First-principles data

compound	symmetry	system	theory	remark	result
Ni2Al3	P-3m1, no. 164	chlorine interstitial (Cl_i), most stable site, Cl next to 4 Al, host Ni displaced off the lattice sites	DFT-r2SCAN	-	Bader charge on Cl -1.16 e; volume of the Cl atom's Bader basin 20.2 Å^3
OH-terminated α-cristobalite SiO2(101) bearing 4.9 single Si–OH groups per square nanometer	-	Cl atom (bonded to W; accepting an H bond from O; one of 2 alike) of intact adsorbed WCl5, at a coverage of 0.61/nm²	r²SCAN on r²SCAN+rVV10 geometries	-	Bader charge on Cl in the ground state -0.53 e; final-state Bader charge of Cl, including the core-hole charge 0.08 e; ΔN_Bader of the adsorbate (core-hole state minus ground state, overestimates charge transfer) 0.09
monoclinic ZrO2(-111) hydroxylated to 4.5 bridged OH groups/nm²	-	Cl atom (bonded to Cl, and to Zr of the surface; accepting an H bond from O) of intact adsorbed Cl2, at a coverage of 0.75/nm²	r²SCAN on r²SCAN+rVV10 geometries	at best metastable, as a reacted form is lower; a bond of the surface opens	Bader charge on Cl in the ground state -0.42 e
cobalt monosilicide (CoSi)	P2_13, no. 198	chlorine interstitial (Cl_i), ground-state configuration, 2 Co and 2 Si around Cl, matrix Si forced out of lattice positions	DFT-r2SCAN	-	Bader charge on Cl -1.05 e; volume of the Cl atom's Bader basin 12.9 Å^3
one chlorine atom introduced into the amorphous Ru80P20 structure	-	single model cell, deepest site, distances to Ru of 2.34, 2.37, 2.40, 2.54, 2.62, 2.98 Å	DFT-r2SCAN	a most stable site has a host atom moved to another place, and a lower one may have been missed; a learned potential made the glass	Cl Bader charge -0.50 e; approximate partial atomic volume of chlorine 16.1 Å^3; maximum atomic displacement in the host (occurring for P) 2.34 Å
hydroxylated rutile SnO2(110), with 4.7 terminal OH and 4.7 bridging OH per nm²	-	Cl atom (in Cl3Ti; bonded to Ti; one of 2 alike) of the adsorbed product of the step O-H* + TiCl4 → O-TiCl3* + HCl, coverage 0.78 per nm²	r²SCAN on r²SCAN+rVV10 geometries	the product may have lower forms	Bader charge on Cl in the ground state -0.57 e; final-state Bader charge of Cl, including the core-hole charge 0.09 e; ΔN_Bader of the adsorbate (core-hole state minus ground state, overestimates charge transfer) 0.22; range of initial-state Cl 2p3/2 core-level shifts among like atoms (max − min) 0.13 eV
V2AlC	P63/mmc	Cl trapped at a vacancy of V, Cl next to 3 V, one Al atom moved from its own site to a site of V	DFT-r2SCAN	-	Bader charge on Cl -0.92 e; volume of the Cl atom's Bader basin 17.8 Å^3
a-InGaZnO4 (6.9 OH/nm²)	-	Cl atom (in Cl2Si; bonded to Si; one of 2 alike) of the adsorbed product of the step O-H* + O-SiCl3* → (O)2SiCl2* + HCl (earlier: SiCl4 binds at O-H and loses Cl as HCl), at a coverage of 0.86/nm²	r²SCAN on r²SCAN+rVV10 geometries	one small patch, and a learned potential made the glass; the surface is metastable, as it has a lower form; the product may have lower forms	Bader charge on Cl in the ground state -0.76 e; final-state Bader charge of Cl, including the core-hole charge 0.04 e; ΔN_Bader of the adsorbate (core-hole state minus ground state, overestimates charge transfer) 0.16; range of initial-state Cl 2p3/2 core-level shifts among like atoms (max − min) 0.17 eV
Cl/Si0.5Ge0.5(100)-(2×1) with two Cl per dimer, one on each atom	-	Cl atom (bonded to Si of the surface) of reacted ClF3 (split into Cl (on Si) and 3 × F (on Si)), at a coverage of 0.82/nm²	r²SCAN on r²SCAN+rVV10 geometries	one random arrangement of the alloy; other products may be lower	Bader charge on Cl in the ground state -0.72 e; final-state Bader charge of Cl, including the core-hole charge 0.01 e; ΔN_Bader of the adsorbate (core-hole state minus ground state, overestimates charge transfer) 0.26
a-HfO2 (6.7 OH/nm²)	-	Cl atom (in Cl5W; bonded to W; Cl-W 2.27 Å; one of 3 alike) of reacted WCl6 (split into Cl5W (on Hf and O) and Cl (on Hf)), at a coverage of 0.84/nm²	r²SCAN on r²SCAN+rVV10 geometries	one small patch, and a learned potential made the glass; other products may be lower	Bader charge on Cl in the ground state -0.42 e; range of initial-state Cl 2p3/2 core-level shifts among like atoms (max − min) 0.71 eV
bare wurtzite ZnO(10-10)	-	Cl atom (in ClF2; bonded to 2 F, and to O of the surface) of reacted ClF3 (split into ClF2 (on O and Zn) and F (on Zn)), coverage 0.75 per nm²	r²SCAN on r²SCAN+rVV10 geometries	other products may be lower; less sure, as electrons probably drifted into a level that the hole pulls down	final-state Bader charge of Cl, including the core-hole charge 0.99 e; ΔN_Bader of the adsorbate (core-hole state minus ground state, overestimates charge transfer) 1.08
clean In0.5Ga0.5As(110)	-	Cl atom (bonded to Mo) of intact adsorbed MoO2Cl2, at a coverage of 0.69/nm²	r²SCAN on r²SCAN+rVV10 geometries	the alloy is an ordered stand-in; less sure, as electrons probably drifted into a level that the hole pulls down	final-state Bader charge of Cl, including the core-hole charge 0.10 e; ΔN_Bader of the adsorbate (core-hole state minus ground state, overestimates charge transfer) 0.50
an extra Cl atom in amorphous Ti35Al15N50	-	in one cell, at the most stable site, with nearby atoms Al 2.30, Ti 2.59, Ti 2.60, Al 2.77 Å away	DFT-r2SCAN	a most stable site has a host atom moved to another place, and a lower one may have been missed; a learned potential made the glass	Cl Bader charge -0.86 e; approximate partial atomic volume of chlorine 8.3 Å^3; change in total magnetic moment of the supercell when Cl is added -0.25 μB; maximum atomic displacement in the host (occurring for N) 3.95 Å
clean AlN(10-10)	-	Cl atom (in Cl3Si; bonded to Si, and to Al of the surface; Cl-Si 2.14 Å, Cl-surface Al 2.42 Å) of the adsorbed product of the step Si2Cl6 → SiCl3* + SiCl3* (SiCl3 = trichlorosilyl), at a coverage of 1.08/nm²	r²SCAN on r²SCAN+rVV10 geometries	the product may have lower forms	Bader charge on Cl in the ground state -0.80 e; final-state Bader charge of Cl, including the core-hole charge -0.08 e; ΔN_Bader of the adsorbate (core-hole state minus ground state, overestimates charge transfer) 0.18
hydroxylated α-Al2O3(0001), with 15.3 bridging OH per nm²	-	Cl atom (in Cl5Ga2; bonded to Ga; accepting an H bond from O; Cl-Ga 2.20 Å; one of 2 alike) of the adsorbed product of the step O-H* + Ga2Cl6 → O-Ga2Cl5* + HCl, coverage 0.73 per nm²	r²SCAN on r²SCAN+rVV10 geometries	the product may have lower forms	Bader charge on Cl in the ground state -0.61 e; final-state Bader charge of Cl, including the core-hole charge 0.10 e; ΔN_Bader of the adsorbate (core-hole state minus ground state, overestimates charge transfer) 0.17
Si(100)-(2×1):Cl with Cl–Si–Si–Cl dimers	-	surface Cl atom (with no bond; accepting an H bond from O; 1.0 Å below the adsorbate-free surface's top heavy atom) beside reacted BuPO3H2 (bonded to the surface, from which Cl came loose), at a coverage of 0.42/nm²	r²SCAN on r²SCAN+rVV10 geometries	other products may be lower	Bader charge on Cl in the ground state -0.71 e; final-state Bader charge of Cl, including the core-hole charge -0.05 e
palladium silicide (Pd2Si)	P-62m, no. 189	one Cl atom captured by the Si monovacancy, energetically most favorable Si site, Cl adjacent to 9 Pd	DFT-r2SCAN	-	Bader charge on Cl -0.48 e; volume of the Cl atom's Bader basin 16.6 Å^3
hydroxylated hexagonal La2O3(0001), with 10.0 OH per nm²	-	Cl atom (in AlClHO; bonded to Al; accepting an H bond from O) of the adsorbed product of the step O-AlCl2* + H2O → O-AlCl(OH)* + HCl (earlier: AlCl3 monomer binds at O-H and loses Cl as HCl), coverage 0.83 per nm²	r²SCAN on r²SCAN+rVV10 geometries	one of several forms of this termination; the surface is metastable, as it has a lower form; the product may have lower forms; a little less sure, as it converged slowly	final-state Bader charge of Cl, including the core-hole charge 0.00 e; ΔN_Bader of the adsorbate (core-hole state minus ground state, overestimates charge transfer) 0.13
Ti2AlC	P63/mmc	Cl trapped at a vacancy of Al, Cl next to 6 Ti and 6 Al	DFT-r2SCAN	-	Bader charge on Cl -0.92 e; volume of the Cl atom's Bader basin 22.6 Å^3
bare Rh(111)	-	Cl atom (bonded to W, and to Rh of the surface) of intact adsorbed WOCl4, coverage 1.01 per nm²	r²SCAN on r²SCAN+rVV10 geometries	partly dissociated, with a bond stretched by over 18%; at best metastable, as a reacted form is lower	Bader charge on Cl in the ground state -0.44 e; final-state Bader charge of Cl, including the core-hole charge 0.00 e; ΔN_Bader of the adsorbate (core-hole state minus ground state, overestimates charge transfer) 0.72
bare Pd(111) slab	-	Cl atom (in Cl3Si; bonded to Si; one of 2 alike) of reacted Si2Cl6 (split into Cl3Si (on Pd), 2 × Cl (on Pd) and ClSi (on Pd)), at a coverage of 0.95/nm²	r²SCAN on r²SCAN+rVV10 geometries	other products may be lower	Bader charge on Cl in the ground state -0.70 e; final-state Bader charge of Cl, including the core-hole charge -0.04 e; ΔN_Bader of the adsorbate (core-hole state minus ground state, overestimates charge transfer) 0.68
bare W(110) slab	-	Cl atom (in Cl2Nb; bonded to Nb, and to W of the surface; one of 2 alike) of reacted NbCl5 (split into Cl2Nb (on W) and 3 × Cl (on W)), at a coverage of 0.88/nm²	r²SCAN on r²SCAN+rVV10 geometries	other products may be lower	Bader charge on Cl in the ground state -0.64 e; final-state Bader charge of Cl, including the core-hole charge -0.07 e; ΔN_Bader of the adsorbate (core-hole state minus ground state, overestimates charge transfer) 0.74
uncovered (111) face of In2O3 in its bixbyite form	-	Cl atom (bonded to 2 In of the surface) of reacted SiHCl3 (split into Cl2HSi (on O) and Cl (on In)), at a coverage of 0.56/nm²	r²SCAN on r²SCAN+rVV10 geometries	other products may be lower	Bader charge on Cl in the ground state -0.67 e; final-state Bader charge of Cl, including the core-hole charge 0.03 e; ΔN_Bader of the adsorbate (core-hole state minus ground state, overestimates charge transfer) 0.28